- layered hexagonal phase of ZnO with a calcium cation fraction of 25%, constrained to stay flat, ε_xx = ε_yy = 0% referred to the wurtzite phase's (0001) plane, one SQS realization, Zn36Ca12O48: GGA-PBEsol (remark: not checked against measurements) energy relative to the wurtzite film 165.8 meV per formula unit
- Hf-doped layered hexagonal Al0.75Sc0.25N with charge-compensating cation vacancies (Hf on 6.25%, vacancies on 2.08% of cation sites), layers held flat, ε_xx = ε_yy = +1% referred to the wurtzite phase's (0001) plane, one SQS realization, Al32Sc12Hf3N48: HSE06 on r2SCAN+rVV10 geometries (remark: not checked against measurements) energy relative to the wurtzite film 145.4 meV per formula unit